Relaxed structures from a DFT study of N at the Σ19 (116)[1-10] symmetric tilt grain boundary in bcc W

They can include metastable forms and reference structures, such as a clean host or a free molecule. Learned potentials proposed many of the starting structures, and made any amorphous part.

A periodic cell (NW100), relaxed in r2SCAN with the first 14 atoms held:
101
Lattice="4.4816 6.9066 0 -4.4816 6.9066 0 0 0 26.3751" pbc="T T T"
W -1.121 4.735 0.912
W -1.121 11.643 0.912
W -3.362 7.052 1.128
W 1.12 7.052 1.128
W -1.121 2.187 1.663
W -1.121 9.094 1.663
W -1.121 4.652 24.527
W -1.121 11.56 24.527
W 1.12 2.424 25.357
W 1.12 9.331 25.357
W 1.12 5.018 25.921
W -1.121 7.213 25.904
W 3.361 7.213 25.904
W 1.12 11.925 25.921
W 1.12 4.367 2.306
W 1.12 11.275 2.307
W -1.119 6.619 2.746
W 3.362 6.619 2.746
W 1.123 1.862 3.227
W 1.123 8.769 3.228
W -1.118 4.027 3.819
W -1.118 10.932 3.82
W -3.359 6.235 4.28
W 1.124 6.235 4.279
W -1.116 8.41 4.798
W 3.365 8.411 4.798
W 1.125 3.685 5.32
W 1.124 10.593 5.319
W -1.116 5.868 5.829
W 3.366 5.867 5.828
W -3.355 8.051 6.332
W 1.125 8.051 6.333
W -1.114 3.327 6.852
W -1.115 10.234 6.858
W -3.354 5.509 7.379
W 1.126 5.508 7.376
W -1.114 7.689 7.878
W 3.37 7.69 7.875
W 1.129 2.977 8.371
W 1.127 9.884 8.364
W -1.115 5.15 8.923
W -1.113 12.058 8.927
W -3.351 7.32 9.421
W 1.13 7.314 9.423
W -1.112 2.632 9.869
W -1.108 9.534 9.889
W 1.125 4.8 10.508
W 1.128 11.703 10.519
W -1.117 6.903 10.965
W 3.378 6.933 10.954
W 1.139 2.278 11.342
W 1.146 9.144 11.3
W -1.122 4.489 12.143
W -1.108 11.413 12.121
W -1.105 1.903 12.721
W -3.345 6.639 12.691
W 1.123 6.599 12.7
W -1.111 8.802 12.744
N -0.232 10.356 13.773
W 1.093 2.148 14.111
W 1.207 8.904 14.108
W -1.138 6.731 14.312
W 3.362 6.747 14.317
W 1.054 11.573 14.81
W 1.108 4.701 14.861
W -1.119 2.536 15.522
W -1.129 9.465 15.497
W -3.365 7.193 15.949
W 1.102 7.166 15.975
W -1.132 5.036 16.435
W -1.145 11.974 16.466
W 1.113 2.878 17.026
W 1.117 9.774 17.009
W -1.135 7.574 17.483
W 3.355 7.581 17.494
W -3.368 5.403 17.993
W 1.109 5.398 18.014
W -1.129 3.228 18.53
W -1.127 10.124 18.518
W 1.112 7.949 19.037
W -3.368 7.951 19.034
W -1.13 5.77 19.54
W 3.355 5.767 19.546
W 1.113 3.583 20.061
W 1.115 10.488 20.054
W -1.126 8.311 20.584
W 3.357 8.309 20.586
W -3.365 6.131 21.081
W 1.115 6.133 21.084
W -1.125 3.937 21.575
W -1.124 10.843 21.571
W 1.116 1.765 22.133
W 1.116 8.672 22.132
W -1.125 6.51 22.627
W 3.357 6.511 22.627
W 1.118 4.287 23.074
W 1.117 11.194 23.072
W -1.124 2.121 23.725
W -1.124 9.028 23.727
W -3.364 6.909 24.168
W 1.118 6.91 24.169

A periodic cell (NW100), relaxed in r2SCAN with the first 14 atoms held:
101
Lattice="4.4816 6.9066 0 -4.4816 6.9066 0 0 0 26.3751" pbc="T T T"
W -1.121 4.735 0.912
W -1.121 11.643 0.912
W -3.362 7.052 1.128
W 1.12 7.052 1.128
W -1.121 2.187 1.663
W -1.121 9.094 1.663
W -1.121 4.652 24.527
W -1.121 11.56 24.527
W 1.12 2.424 25.357
W 1.12 9.331 25.357
W 1.12 5.018 25.921
W -1.121 7.213 25.904
W 3.361 7.213 25.904
W 1.12 11.925 25.921
W 1.118 4.371 2.301
W 1.119 11.277 2.3
W -1.123 6.623 2.738
W 3.36 6.623 2.738
W 1.119 1.868 3.218
W 1.118 8.774 3.219
W -1.123 4.034 3.811
W -1.122 10.94 3.81
W -3.364 6.243 4.268
W 1.118 6.243 4.268
W -1.122 8.419 4.787
W 3.359 8.42 4.786
W 1.118 3.695 5.307
W 1.118 10.602 5.307
W -1.122 5.878 5.814
W 3.358 5.879 5.814
W -3.364 8.063 6.315
W 1.117 8.064 6.317
W -1.124 3.343 6.838
W -1.123 10.247 6.835
W -3.364 5.527 7.357
W 1.117 5.528 7.353
W -1.124 7.708 7.861
W 3.357 7.71 7.855
W 1.116 2.99 8.35
W 1.12 9.902 8.351
W -1.129 5.168 8.9
W -1.12 12.075 8.894
W -3.361 7.338 9.4
W 1.113 7.344 9.398
W -1.121 9.546 9.846
W -1.123 2.65 9.859
W 1.095 4.81 10.435
W 1.139 11.733 10.481
W 3.376 6.972 10.888
W -1.139 6.947 10.951
W 1.118 2.292 11.336
W 1.12 9.225 11.329
W -1.135 11.422 12.039
W -1.129 4.498 12.118
W 1.089 6.64 12.575
W -1.13 1.891 12.732
W -3.347 6.621 12.699
W -1.116 8.826 12.733
N 2.262 5.271 13.483
W 1.113 2.11 14.129
W 1.124 9.009 14.125
W -1.112 6.718 14.297
W 3.382 6.726 14.366
W 1.127 11.583 14.869
W 1.118 4.678 14.953
W -1.124 2.521 15.526
W -1.118 9.399 15.534
W -3.349 7.162 15.964
W 1.112 7.182 16.005
W -1.144 5.021 16.462
W -1.094 11.912 16.51
W 1.123 9.757 17.041
W 1.118 2.84 17.061
W -1.122 7.551 17.505
W 3.365 7.558 17.503
W -3.356 5.38 18.026
W 1.117 5.38 18.033
W -1.123 3.205 18.544
W -1.119 10.107 18.549
W -3.359 7.93 19.052
W 1.122 7.933 19.055
W -1.12 5.753 19.559
W 3.362 5.755 19.563
W 1.12 3.568 20.078
W 1.121 10.476 20.074
W -1.12 8.295 20.6
W 3.361 8.297 20.597
W -3.362 6.119 21.097
W 1.121 6.12 21.098
W -1.121 3.925 21.584
W -1.12 10.831 21.585
W 1.12 1.756 22.143
W 1.12 8.663 22.145
W -1.121 6.503 22.636
W 3.361 6.504 22.637
W 1.12 4.28 23.081
W 1.12 11.187 23.082
W -1.121 2.117 23.733
W -1.122 9.024 23.733
W -3.361 6.907 24.175
W 1.119 6.908 24.176

A periodic cell (NW100), relaxed in r2SCAN with the first 14 atoms held:
101
Lattice="4.4816 6.9066 0 -4.4816 6.9066 0 0 0 26.3751" pbc="T T T"
W -1.121 4.735 0.912
W -1.121 11.643 0.912
W -3.362 7.052 1.128
W 1.12 7.052 1.128
W -1.121 2.187 1.663
W -1.121 9.094 1.663
W -1.121 4.652 24.527
W -1.121 11.56 24.527
W 1.12 2.424 25.357
W 1.12 9.331 25.357
W 1.12 5.018 25.921
W -1.121 7.213 25.904
W 3.361 7.213 25.904
W 1.12 11.925 25.921
W 1.119 4.392 2.312
W 1.119 11.298 2.309
W -1.121 6.642 2.744
W 3.361 6.642 2.744
W 1.12 1.893 3.225
W 1.121 8.8 3.225
W -1.12 4.068 3.822
W -1.122 10.974 3.821
W -3.361 6.281 4.281
W 1.121 6.283 4.281
W -1.121 8.463 4.798
W 3.362 8.463 4.799
W 1.12 3.745 5.327
W 1.121 10.651 5.322
W -1.12 5.933 5.831
W 3.363 5.935 5.83
W -3.36 8.125 6.334
W 1.121 8.122 6.331
W -1.12 3.403 6.86
W -1.119 10.312 6.854
W -3.357 5.597 7.379
W 1.121 5.594 7.372
W -1.118 7.784 7.882
W 3.365 7.78 7.88
W 1.122 3.063 8.389
W 1.124 9.978 8.373
W 3.367 5.249 8.911
W -1.119 5.258 8.925
W -3.355 7.432 9.436
W 1.125 7.436 9.42
W -1.121 2.734 9.897
W -1.121 9.647 9.884
W 1.144 4.946 10.462
W 1.116 11.819 10.492
W 3.376 7.043 10.957
W -1.12 7.069 10.963
W 1.124 2.447 11.401
W 1.121 9.315 11.363
W -1.074 4.596 12.093
W -1.104 11.511 12.084
W 1.123 6.697 12.643
W -3.35 6.674 12.655
W -1.19 1.933 12.787
W -1.096 8.944 12.776
N 0.221 3.433 13.136
W 1.133 1.953 14.168
W 1.112 8.92 14.169
W -1.131 6.696 14.258
W 3.358 6.661 14.267
W 1.084 4.593 14.787
W 1.129 11.5 14.82
W -1.13 9.318 15.55
W -1.148 2.358 15.595
W -3.36 7.025 15.976
W 1.103 7.062 15.958
W -1.122 4.924 16.407
W -1.133 11.837 16.413
W 1.11 2.77 17.016
W 1.113 9.688 17.038
W -1.125 7.474 17.495
W 3.349 7.469 17.492
W -3.368 5.307 18.006
W 1.113 5.308 17.991
W -1.127 3.144 18.54
W -1.129 10.051 18.532
W -3.368 7.868 19.039
W 1.113 7.868 19.038
W -1.127 5.692 19.539
W 3.355 5.689 19.541
W 1.115 3.515 20.056
W 1.114 10.421 20.064
W -1.127 8.249 20.584
W 3.357 8.248 20.582
W -3.366 6.075 21.084
W 1.115 6.074 21.083
W -1.124 3.886 21.578
W -1.125 10.793 21.577
W 1.116 1.724 22.133
W 1.115 8.63 22.132
W -1.124 6.475 22.623
W 3.357 6.476 22.624
W 1.117 4.255 23.076
W 1.117 11.162 23.079
W -1.124 2.101 23.726
W -1.124 9.008 23.727
W -3.364 6.895 24.166
W 1.117 6.895 24.166

A periodic cell (NW100), relaxed in r2SCAN with the first 14 atoms held:
101
Lattice="4.4816 6.9066 0 -4.4816 6.9066 0 0 0 26.3751" pbc="T T T"
W -1.121 4.735 0.912
W -1.121 11.643 0.912
W -3.362 7.052 1.128
W 1.12 7.052 1.128
W -1.121 2.187 1.663
W -1.121 9.094 1.663
W -1.121 4.652 24.527
W -1.121 11.56 24.527
W 1.12 2.424 25.357
W 1.12 9.331 25.357
W 1.12 5.018 25.921
W -1.121 7.213 25.904
W 3.361 7.213 25.904
W 1.12 11.925 25.921
W 1.121 4.357 2.303
W 1.12 11.261 2.302
W -1.119 6.606 2.749
W 3.363 6.606 2.745
W 1.123 1.848 3.227
W 1.121 8.754 3.227
W -1.117 4.006 3.819
W -1.119 10.913 3.821
W -3.356 6.215 4.276
W 1.122 6.213 4.281
W -1.116 8.387 4.801
W 3.364 8.385 4.802
W 1.124 3.658 5.32
W 1.125 10.565 5.314
W -1.113 5.837 5.835
W 3.365 5.836 5.825
W -3.355 8.019 6.327
W 1.126 8.022 6.332
W -1.113 3.294 6.855
W -1.116 10.19 6.859
W -3.35 5.467 7.359
W 1.126 5.47 7.38
W -1.109 7.643 7.884
W 3.365 7.648 7.88
W 1.122 2.933 8.37
W 1.129 9.847 8.353
W -1.106 5.099 8.945
W -1.098 12.039 8.893
W -3.357 7.245 9.396
W 1.134 7.26 9.427
W -1.129 2.572 9.865
W -1.111 9.532 9.887
W 1.134 11.664 10.512
W 1.177 4.709 10.564
W -1.105 6.84 10.983
W 3.355 6.796 11.037
W 1.013 2.066 11.3
W 1.155 9.126 11.302
N -1.986 10.389 11.597
W -1.125 4.452 12.195
W -1.152 8.797 12.642
W -1.149 1.883 12.731
W -3.374 6.598 12.69
W 1.097 6.635 12.69
W -1.119 11.384 13.257
W 1.104 2.201 14.105
W 1.081 9.125 14.066
W -1.127 6.792 14.333
W 3.34 6.878 14.425
W 1.108 4.752 14.852
W 1.12 11.665 14.858
W -1.135 2.595 15.507
W -1.136 9.467 15.492
W -3.364 7.246 15.948
W 1.093 7.251 15.95
W -1.13 5.089 16.45
W -1.13 11.995 16.438
W 1.109 2.917 17.016
W 1.109 9.822 17.007
W -1.132 7.62 17.489
W 3.349 7.625 17.497
W -3.371 5.439 17.995
W 1.108 5.442 17.994
W -1.131 3.258 18.529
W -1.131 10.167 18.518
W -3.37 7.981 19.032
W 1.109 7.981 19.033
W -1.13 5.799 19.543
W 3.352 5.798 19.541
W 1.113 3.61 20.055
W 1.111 10.516 20.054
W -1.128 8.335 20.587
W 3.353 8.336 20.589
W -3.37 6.153 21.081
W 1.115 6.154 21.08
W -1.127 3.958 21.572
W -1.126 10.863 21.571
W 1.114 1.782 22.132
W 1.115 8.688 22.133
W -1.126 6.523 22.629
W 3.356 6.523 22.625
W 1.118 4.3 23.07
W 1.116 11.207 23.07
W -1.124 2.128 23.727
W -1.125 9.035 23.727
W -3.364 6.914 24.169
W 1.116 6.915 24.168

A periodic cell (NW100), relaxed in r2SCAN with the first 14 atoms held:
101
Lattice="4.4816 6.9066 0 -4.4816 6.9066 0 0 0 26.3751" pbc="T T T"
W -1.121 4.735 0.912
W -1.121 11.643 0.912
W -3.362 7.052 1.128
W 1.12 7.052 1.128
W -1.121 2.187 1.663
W -1.121 9.094 1.663
W -1.121 4.652 24.527
W -1.121 11.56 24.527
W 1.12 2.424 25.357
W 1.12 9.331 25.357
W 1.12 5.018 25.921
W -1.121 7.213 25.904
W 3.361 7.213 25.904
W 1.12 11.925 25.921
W 1.118 4.36 2.306
W 1.12 11.268 2.307
W -1.121 6.612 2.749
W 3.36 6.612 2.743
W 1.119 1.852 3.229
W 1.12 8.759 3.229
W -1.122 4.017 3.822
W -1.122 10.919 3.822
W -3.361 6.224 4.284
W 1.118 6.223 4.284
W -1.121 8.395 4.8
W 3.36 8.399 4.805
W 1.117 3.669 5.321
W 1.12 10.576 5.321
W -1.122 5.85 5.836
W 3.36 5.852 5.812
W -3.36 8.034 6.338
W 1.117 8.034 6.338
W -1.122 3.31 6.866
W -1.122 10.203 6.86
W -3.355 5.484 7.377
W 1.113 5.484 7.377
W -1.122 7.662 7.899
W 3.36 7.673 7.885
W 1.12 2.955 8.379
W 1.119 9.862 8.379
W -1.122 12.056 8.813
W -1.122 5.113 8.956
W -3.371 7.269 9.426
W 1.127 7.269 9.426
W -1.122 2.603 9.893
W -1.122 9.534 9.937
W 1.183 4.743 10.585
W 1.054 11.649 10.585
N -1.123 11.603 10.907
W -1.122 6.829 10.969
W 3.359 6.833 10.998
W 1.093 2.169 11.327
W 1.146 9.077 11.328
W -1.121 4.445 12.187
W -1.122 1.866 12.735
W -3.344 6.59 12.742
W 1.103 6.589 12.742
W -1.121 8.717 12.682
W -1.116 11.335 13.023
W 1.139 2.215 14.076
W 1.101 9.121 14.077
W -1.121 6.769 14.355
W 3.361 6.827 14.386
W 1.121 4.739 14.853
W 1.12 11.645 14.855
W -1.121 2.578 15.489
W -1.122 9.45 15.506
W -3.357 7.23 15.946
W 1.115 7.23 15.946
W -1.12 5.072 16.446
W -1.121 11.973 16.416
W 1.12 2.902 17.009
W 1.119 9.809 17.009
W -1.121 7.602 17.482
W 3.361 7.609 17.482
W -3.363 5.426 17.994
W 1.121 5.426 17.994
W -1.121 3.244 18.519
W -1.122 10.151 18.516
W -3.362 7.968 19.03
W 1.12 7.968 19.03
W -1.121 5.785 19.539
W 3.36 5.785 19.53
W 1.12 3.599 20.052
W 1.119 10.505 20.052
W -1.121 8.324 20.581
W 3.361 8.326 20.583
W -3.363 6.144 21.079
W 1.121 6.144 21.079
W -1.121 3.949 21.568
W -1.121 10.855 21.568
W 1.119 1.775 22.131
W 1.12 8.682 22.131
W -1.121 6.517 22.625
W 3.36 6.517 22.622
W 1.12 4.295 23.069
W 1.119 11.202 23.069
W -1.122 2.125 23.724
W -1.122 9.032 23.724
W -3.362 6.913 24.167
W 1.119 6.913 24.168

A periodic cell (NW100), relaxed in r2SCAN with the first 14 atoms held:
101
Lattice="4.4816 6.9066 0 -4.4816 6.9066 0 0 0 26.3751" pbc="T T T"
W -1.121 4.735 0.912
W -1.121 11.643 0.912
W -3.362 7.052 1.128
W 1.12 7.052 1.128
W -1.121 2.187 1.663
W -1.121 9.094 1.663
W -1.121 4.652 24.527
W -1.121 11.56 24.527
W 1.12 2.424 25.357
W 1.12 9.331 25.357
W 1.12 5.018 25.921
W -1.121 7.213 25.904
W 3.361 7.213 25.904
W 1.12 11.925 25.921
W 1.12 4.365 2.308
W 1.12 11.269 2.307
W -1.121 6.614 2.75
W 3.361 6.614 2.75
W 1.12 1.857 3.229
W 1.12 8.764 3.229
W -1.121 4.02 3.824
W -1.121 10.926 3.824
W -3.362 6.228 4.282
W 1.12 6.228 4.282
W -1.12 8.402 4.803
W 3.36 8.402 4.804
W 1.12 3.674 5.324
W 1.119 10.584 5.325
W -1.12 5.856 5.838
W 3.36 5.856 5.838
W -3.362 8.037 6.337
W 1.12 8.044 6.339
W -1.121 3.313 6.865
W -1.121 10.22 6.865
W -3.362 5.494 7.374
W 1.12 5.497 7.371
W -1.119 7.674 7.886
W 3.359 7.674 7.886
W 1.121 2.961 8.372
W 1.12 9.878 8.38
W -1.126 5.133 8.943
W -1.115 12.04 8.943
W -3.362 7.294 9.439
W 1.12 7.305 9.435
W -1.119 2.619 9.892
W -1.123 9.526 9.892
W 1.12 4.795 10.459
W 1.119 11.698 10.529
W -1.117 6.882 10.967
W 3.356 6.883 10.968
W 1.121 2.2 11.324
W 1.121 9.194 11.334
W -0.987 4.434 12.324
W -1.255 11.34 12.326
N 1.12 4.588 12.622
W -1.134 1.834 12.729
W -3.361 6.573 12.688
W 1.12 6.66 12.683
W -1.107 8.741 12.728
W 1.121 2.117 14.1
W 1.12 9.111 14.099
W -1.118 6.767 14.364
W 3.359 6.766 14.364
W 1.122 4.716 14.812
W 1.122 11.636 14.848
W -1.115 2.549 15.497
W -1.128 9.456 15.497
W -3.362 7.196 15.936
W 1.12 7.203 15.925
W -1.119 5.051 16.431
W -1.122 11.957 16.431
W 1.12 2.888 17.01
W 1.12 9.8 17.011
W -1.117 7.587 17.48
W 3.357 7.587 17.48
W -3.362 5.409 18
W 1.12 5.413 17.993
W -1.12 3.231 18.515
W -1.123 10.138 18.515
W -3.362 7.952 19.024
W 1.12 7.958 19.023
W -1.12 5.774 19.534
W 3.36 5.774 19.534
W 1.12 3.589 20.05
W 1.12 10.497 20.05
W -1.121 8.316 20.58
W 3.36 8.316 20.58
W -3.362 6.137 21.078
W 1.12 6.136 21.075
W -1.121 3.942 21.566
W -1.12 10.848 21.567
W 1.12 1.769 22.127
W 1.12 8.675 22.127
W -1.122 6.512 22.623
W 3.36 6.512 22.623
W 1.12 4.291 23.069
W 1.12 11.197 23.069
W -1.122 2.123 23.724
W -1.121 9.029 23.724
W -3.362 6.911 24.166
W 1.12 6.911 24.166

A periodic cell (NW99), relaxed in r2SCAN with the first 14 atoms held:
100
Lattice="4.4816 6.9066 0 -4.4816 6.9066 0 0 0 26.3751" pbc="T T T"
W -1.121 4.735 0.912
W -1.121 11.643 0.912
W -3.362 7.052 1.128
W 1.12 7.052 1.128
W -1.121 2.187 1.663
W -1.121 9.094 1.663
W -1.121 4.652 24.527
W -1.121 11.56 24.527
W 1.12 2.424 25.357
W 1.12 9.331 25.357
W 1.12 5.018 25.921
W -1.121 7.213 25.904
W 3.361 7.213 25.904
W 1.12 11.925 25.921
W 1.118 4.365 2.321
W 1.119 11.272 2.321
W -1.122 6.613 2.764
W 3.359 6.613 2.763
W 1.119 1.858 3.245
W 1.118 8.764 3.246
W -1.124 4.019 3.844
W -1.123 10.926 3.842
W -3.362 6.227 4.305
W 1.116 6.227 4.303
W -1.122 8.402 4.834
W 3.358 8.399 4.831
W 1.115 3.674 5.352
W 1.118 10.582 5.356
W -1.124 5.855 5.873
W 3.359 5.854 5.867
W -3.365 8.04 6.369
W 1.117 8.042 6.371
W -1.128 3.316 6.901
W -1.124 10.217 6.902
W -3.362 5.499 7.427
W 1.116 5.493 7.412
W -1.124 7.67 7.94
W 3.36 7.675 7.926
W 1.113 2.956 8.412
W 1.117 9.866 8.43
W -1.131 5.139 9.003
W -1.118 12.029 8.971
W -3.359 7.292 9.479
W 1.118 7.285 9.458
W -1.136 2.611 9.928
W -1.149 9.535 9.965
W 1.11 4.763 10.535
W 1.128 11.68 10.604
W 3.381 6.863 11.006
W -1.11 6.992 11.145
W 1.142 2.246 11.38
W 1.02 9.125 11.377
W -1.12 4.481 12.224
W -1.198 11.186 12.559
W -1.141 1.863 12.731
W 1.319 6.369 12.695
W -3.392 6.613 12.689
N -0.072 7.867 12.682
W 1.206 2.192 13.987
W 0.99 9.059 14.024
W -1.113 6.89 14.213
W 3.393 6.79 14.355
W 1.121 4.708 14.828
W 1.131 11.626 14.765
W -1.123 2.571 15.424
W -1.139 9.477 15.421
W -3.342 7.224 15.881
W 1.121 7.215 15.905
W -1.124 5.077 16.354
W -1.11 11.967 16.389
W 1.125 9.806 16.941
W 1.12 2.898 16.951
W -1.119 7.602 17.431
W 3.367 7.608 17.439
W -3.354 5.431 17.939
W 1.12 5.423 17.955
W -1.122 3.245 18.466
W -1.117 10.149 18.468
W -3.36 7.97 18.987
W 1.123 7.97 18.986
W -1.121 5.785 19.491
W 3.363 5.786 19.496
W 1.119 3.599 20.015
W 1.123 10.507 20.011
W -1.119 8.325 20.546
W 3.362 8.325 20.547
W -3.36 6.144 21.046
W 1.122 6.144 21.048
W -1.12 3.95 21.54
W -1.119 10.856 21.542
W 1.121 1.776 22.105
W 1.122 8.684 22.104
W -1.12 6.516 22.602
W 3.361 6.516 22.603
W 1.121 4.298 23.052
W 1.12 11.204 23.052
W -1.121 2.127 23.704
W -1.121 9.033 23.704
W -3.362 6.912 24.153
W 1.12 6.912 24.154

A slab (NW100), relaxed in r2SCAN with the first 14 atoms held:
101
Lattice="4.4816 6.9066 0 -4.4816 6.9066 0 0 0 38.1" pbc="T T F"
W -1.12 4.645 16.934
W -1.12 11.553 16.934
W 1.121 2.416 17.765
W 1.121 9.322 17.765
W 1.121 5.009 18.332
W -1.12 7.203 18.313
W 3.362 7.202 18.313
W 1.121 11.916 18.332
W -1.12 4.734 19.692
W -1.12 11.641 19.692
W -3.361 7.05 19.906
W 1.121 7.05 19.906
W -1.12 2.185 20.44
W -1.12 9.092 20.44
W 1.122 1.999 6.497
W 1.122 8.906 6.497
W -1.119 7.115 6.909
W 3.362 7.115 6.909
W 1.122 4.577 7.412
W 1.122 11.483 7.412
W -1.119 2.519 7.84
W -1.119 9.426 7.84
W -3.36 7.198 8.335
W 1.122 7.198 8.335
W -1.119 5.053 8.822
W -1.119 11.959 8.822
W 1.122 2.879 9.389
W 1.122 9.786 9.389
W -1.119 7.6 9.91
W 3.362 7.6 9.91
W -3.36 5.412 10.434
W 1.122 5.412 10.434
W -1.119 3.235 10.913
W -1.119 10.142 10.913
W -3.36 7.95 11.43
W 1.122 7.949 11.43
W -1.119 5.771 11.944
W 3.362 5.771 11.944
W 1.121 3.584 12.451
W 1.121 10.49 12.451
W -1.119 8.314 12.995
W 3.362 8.314 12.995
W -3.36 6.132 13.49
W 1.121 6.132 13.49
W -1.119 3.935 13.97
W -1.119 10.841 13.97
W 1.121 1.765 14.534
W 1.121 8.671 14.534
W -1.119 6.504 15.028
W 3.362 6.504 15.028
W 1.121 4.282 15.475
W 1.121 11.188 15.475
W -1.12 2.116 16.132
W -1.12 9.022 16.132
W -3.36 6.905 16.576
W 1.121 6.905 16.576
W 1.12 4.358 21.091
W 1.122 11.265 21.091
W -1.12 6.613 21.524
W 3.362 6.613 21.528
W 1.121 1.853 22.013
W 1.121 8.76 22.013
W -1.12 4.013 22.605
W -1.12 10.919 22.602
W -3.362 6.221 23.064
W 1.122 6.221 23.064
W -1.12 8.398 23.586
W 3.361 8.401 23.581
W 1.119 3.67 24.115
W 1.122 10.576 24.115
W -1.12 5.857 24.604
W 3.361 5.855 24.608
W -3.36 8.041 25.113
W 1.119 8.041 25.113
W -1.12 10.213 25.641
W -1.12 3.31 25.652
W -3.358 5.49 26.159
W 1.117 5.49 26.159
W -1.121 7.671 26.673
W 3.361 7.674 26.661
W 1.126 2.95 27.193
W 1.115 9.857 27.193
W -1.121 5.137 27.67
W -1.121 12.018 27.674
W -3.336 7.32 28.188
W 1.095 7.321 28.188
W -1.121 2.629 28.712
W -1.121 9.495 28.712
W 1.128 4.764 29.285
W 1.112 11.671 29.286
W 3.361 6.973 29.632
W -1.121 6.921 29.794
W 1.151 2.207 30.293
W 1.089 9.114 30.293
W -1.121 4.312 30.714
W -1.121 11.307 30.81
W -3.55 6.654 31.176
W 1.308 6.654 31.176
W -1.121 1.754 31.567
W -1.121 8.663 31.62
N 3.361 6.334 31.738

A slab (NW100), relaxed in r2SCAN with the first 14 atoms held:
101
Lattice="4.4816 6.9066 0 -4.4816 6.9066 0 0 0 38.1" pbc="T T F"
W -1.12 4.645 16.934
W -1.12 11.553 16.934
W 1.121 2.416 17.765
W 1.121 9.322 17.765
W 1.121 5.009 18.332
W -1.12 7.203 18.313
W 3.362 7.202 18.313
W 1.121 11.916 18.332
W -1.12 4.734 19.692
W -1.12 11.641 19.692
W -3.361 7.05 19.906
W 1.121 7.05 19.906
W -1.12 2.185 20.44
W -1.12 9.092 20.44
W 1.126 1.998 6.497
W 1.126 8.904 6.497
W -1.116 7.112 6.909
W 3.365 7.112 6.909
W 1.125 4.574 7.411
W 1.125 11.481 7.411
W -1.116 2.516 7.839
W -1.116 9.423 7.839
W -3.357 7.196 8.334
W 1.125 7.196 8.334
W -1.116 5.05 8.821
W -1.116 11.957 8.821
W 1.125 2.877 9.388
W 1.125 9.784 9.388
W -1.116 7.597 9.909
W 3.365 7.597 9.909
W -3.357 5.41 10.434
W 1.124 5.41 10.433
W -1.116 3.233 10.912
W -1.116 10.14 10.912
W -3.357 7.948 11.43
W 1.124 7.948 11.43
W -1.117 5.77 11.943
W 3.365 5.77 11.943
W 1.124 3.582 12.45
W 1.124 10.489 12.45
W -1.117 8.313 12.995
W 3.364 8.313 12.995
W -3.358 6.131 13.489
W 1.123 6.131 13.489
W -1.118 3.933 13.97
W -1.118 10.84 13.97
W 1.123 1.763 14.534
W 1.123 8.67 14.534
W -1.118 6.503 15.027
W 3.363 6.503 15.027
W 1.122 4.281 15.475
W 1.122 11.187 15.475
W -1.119 2.115 16.131
W -1.118 9.022 16.131
W -3.36 6.904 16.575
W 1.122 6.904 16.575
W 1.121 4.359 21.09
W 1.121 11.265 21.091
W -1.121 6.611 21.529
W 3.362 6.611 21.529
W 1.12 1.854 22.012
W 1.12 8.76 22.009
W -1.121 4.011 22.605
W -1.12 10.918 22.605
W -3.362 6.222 23.061
W 1.12 6.22 23.067
W -1.121 8.398 23.586
W 3.361 8.398 23.587
W 1.12 3.669 24.115
W 1.12 10.577 24.114
W -1.12 5.853 24.612
W 3.36 5.853 24.612
W -3.362 8.036 25.113
W 1.12 8.037 25.111
W -1.119 3.305 25.651
W -1.123 10.212 25.651
W -3.362 5.488 26.146
W 1.119 5.492 26.166
W -1.119 7.663 26.676
W 3.357 7.663 26.676
W 1.119 2.952 27.186
W 1.119 9.852 27.185
W -1.117 5.13 27.677
W -1.127 12.036 27.677
W -3.362 7.298 28.188
W 1.119 7.33 28.204
W -1.132 2.588 28.711
W -1.112 9.494 28.711
W 1.119 11.655 29.241
W 1.119 4.793 29.286
W -1.12 6.934 29.797
W 3.358 6.934 29.797
W 1.119 2.248 30.191
W 1.119 9.14 30.341
W -1.152 4.242 30.686
W -1.092 11.149 30.686
W -3.363 6.567 31.152
W 1.118 6.837 31.215
W -0.922 1.771 31.674
W -1.322 8.679 31.674
N -3.364 8.307 32.185
